Simulation summary

amorphous InGaZnO4 with a low mass density of 5.53 g cm⁻³, In atom (neighbours O at 2.03, 2.04, 2.06 and 2.09 Å; nearest metal Ga at 3.37 Å; 2.83 Å from the defect) at an O vacancy (charge +1; the missing O was bonded to 3 In and 1 Zn; nearest metals In at 1.9 Å, Zn at 2.2 Å, In at 2.5 Å, In at 2.8 Å and In at 2.9 Å) by LAK on r2SCAN geometries (remark: not checked against measurements; a learned potential made the glass; the isotropic part lacks core polarization; this form is never the stable one in HSE06) => ¹¹⁵In isotropic hyperfine coupling constant 182 MHz, ¹¹⁵In hyperfine interaction along the principal axis of weakest coupling 178 MHz, A_mid(¹¹⁵In) (hyperfine principal value of intermediate magnitude) 179 MHz, largest-magnitude eigenvalue of the In-115 hyperfine matrix 188 MHz